{"compound": "ordered InP₀.₃₇₅As₀.₆₂₅", "space_group": "R3m, No. 160", "system": "neutral missing P atom (v_P) (site 1 of 3), 48-atom supercell, referenced to the pure elements", "method": "AM05", "remark": "doubtful: it includes the strain energy of another functional's geometry", "defect formation enthalpy ΔH_f [eV]": 2.3}
{"compound": "Ti5Ge3", "space_group": "Fmmm", "system": "neutral H interstitial, 32-atom cell, Ti-rich", "method": "GGA-PBEsol", "defect formation enthalpy ΔH_f [eV]": -1.1}
{"compound": "Ga₄NP₃", "space_group": "P3m1, No. 156", "system": "neutral antisite P on the N sublattice (P_N), 32-atom supercell, referenced to the pure elements", "method": "PET-OMAD-S (machine-learned potential)", "defect formation enthalpy ΔH_f [eV]": -0.9}
{"compound": "Nb₂Mo₃S₇Se₃", "space_group": "Cm, No. 8", "system": "neutral antisite S on the Mo sublattice (S_Mo) (next to 4 S and 2 Se), 45-atom supercell, referenced to the pure elements", "method": "r²SCAN+D3(BJ)", "defect formation enthalpy ΔH_f [eV]": 5.3}
{"compound": "In₂GaTe₃", "space_group": "P-3m1, No. 164", "system": "neutral In self-interstitial (Inᵢ), 24-atom supercell, referenced to the pure elements", "method": "r²SCAN", "remark": "doubtful", "defect formation enthalpy ΔH_f [eV]": 1.3}
{"compound": "ordered InTa₀.₅Nb₀.₅N₂", "space_group": "P-6m2, No. 187", "system": "neutral missing In atom (v_In), 32-atom supercell, referenced to the pure elements", "method": "r²SCAN", "defect formation enthalpy ΔH_f [eV]": -1.1}
{"compound": "NaMnSi₂O₆ pyroxene", "system": "neutral missing O atom (v_O) (site 1 of 3), 40-atom supercell, referenced to the pure elements", "method": "HSE06", "defect formation enthalpy ΔH_f [eV]": 5.2}
{"compound": "In₃Al₃P₅Sb", "space_group": "Cm, No. 8", "system": "neutral missing P atom (v_P) (site 4 of 5), 36-atom supercell, referenced to the pure elements", "method": "LDA", "remark": "doubtful: it includes the strain energy of another functional's geometry", "defect formation enthalpy ΔH_f [eV]": 3.0}
{"compound": "Sc₁₂FeAl₃", "space_group": "P4/mmm, No. 123", "system": "neutral antisite Fe on the Sc sublattice (Fe_Sc) (site 2 of 5), 32-atom supercell, referenced to the pure elements", "method": "r²SCAN", "remark": "doubtful", "defect formation enthalpy ΔH_f [eV]": 0.8}
{"compound": "In₃N₂P", "space_group": "R3, No. 146", "system": "neutral antisite N on the P sublattice (N_P) (site 2 of 2), 24-atom supercell, referenced to the pure elements", "method": "rev-vdW-DF2", "remark": "doubtful: it includes the strain energy of another functional's geometry", "defect formation enthalpy ΔH_f [eV]": -0.2}
{"compound": "TiCoNiZn", "space_group": "F-43m, No. 216", "system": "neutral antisite Ti on the Co sublattice (Ti_Co), 32-atom supercell, referenced to the pure elements", "method": "r²SCAN", "remark": "doubtful", "defect formation enthalpy ΔH_f [eV]": -0.8}
{"compound": "TaNb₇N₅", "space_group": "Amm2, No. 38", "system": "neutral missing Nb atom (v_Nb) (site 3 of 4), 26-atom supercell, referenced to the pure elements", "method": "r²SCAN", "defect formation enthalpy ΔH_f [eV]": 1.9}